At the r2SCAN+rVV10//rev-vdW-DF2 level, the reaction CH3CH2OH* → CH2CH2OH* + H* on Mo(110) precovered with 2.3 (Cp) per nm² (1.75 nm² cell) (remark: the same calculation in rev-vdW-DF2 missed its lab check on clean surfaces' barriers; any barrier to entering the layer is left out) shows a transition-state energy referenced to the vapor-phase reactant of -0.04 eV.

At the rev-vdW-DF2 level, HCOOH* → HCOO* + H* on Ir(111) already carrying 2.9 × 10¹⁴ CH2CHCH2/cm² (periodic surface cell of 1.03 square nanometres) (remark: this method missed its lab check on clean surfaces' barriers; any barrier to entering the layer is left out) shows a transition-state energy referenced to the vapor-phase reactant of -0.51 eV.

At the r2SCAN+rVV10//rev-vdW-DF2 level, the reaction Ru(cymene)(tmm)* → Ru(cyclo[C(C(CH3)2)CHCHC(CH3)CHCH])(tmm)* + H* on Ru(0001) precovered with 7.5 O per nm² (1.59 nm² cell, cymene: p-cymene, tmm: trimethylenemethane) (remark: the same calculation in rev-vdW-DF2 missed its lab check on clean surfaces' barriers; the barrier may be too high, as the path starts above the reactants' lowest state; any barrier to entering the layer is left out) shows a transition-state energy referenced to the vapor-phase reactant of -0.73 eV.

At the RPBE//rev-vdW-DF2 level, the reaction Ti(N(CH3)2)3(Cp)* → Ti(cyclo[CCHCHCHCH])(N(CH3)2)3* + H* on Si-terminated C54-TiSi2(111) shows a transition-state energy referenced to the vapor-phase reactant of 1.83 eV.

At the r2SCAN+rVV10//rev-vdW-DF2 level, CH3OH* dissociation to CH3O* and H* on the Rh(111) surface with 1.9 preadsorbed EtCp ligands per nm² (periodic surface cell of 1.57 square nanometres) (remark: the same calculation in rev-vdW-DF2 missed its lab check on clean surfaces' barriers; any barrier to entering the layer is left out; the slab's lower magnetic state isn't used) shows a transition-state energy referenced to the vapor-phase reactant of 0.03 eV.

At the rev-vdW-DF2 level, the reaction Co(iPr-dad)2* → Co(iPr-dad)* + iPr-dad* on Si-terminated CoSi2(111) precovered with 6.1 H per nm² (1.49 nm² cell, iPr-dad: 1,4-diisopropyl-1,4-diazabutadiene) (remark: this method missed its lab check on clean surfaces' barriers; a structure isn't fully relaxed; any barrier to entering the layer is left out) shows a transition-state energy referenced to the vapor-phase reactant of -0.16 eV.

At the rev-vdW-DF2 level, adsorbed Al(CH3)2Cl splitting into adsorbed Al(CH3)Cl and adsorbed CH3 on the Al-terminated (110) facet of Al3Ta, precovered with 8.6 CH3O nm⁻² (periodic surface cell of 1.4 square nanometres) (remark: this method missed its lab check on clean surfaces' barriers; the layer has a lower arrangement that the search missed; the surface itself rearranges; the layer rearranges into a higher form than its reference, and a lower one may exist) shows a transition-state energy referenced to the vapor-phase reactant of 1.23 eV.

According to r2SCAN+rVV10//rev-vdW-DF2, AlCp(N(CH3)2)2(ad) → Al(N(CH3)2)2(ad) + Cp(ad) on RuAl(110) (Al/Ru-terminated) (remark: the same calculation in rev-vdW-DF2 missed its lab check; the slab's lower magnetic state isn't used) has a transition-state energy referenced to the vapor-phase reactant of -3.76 eV.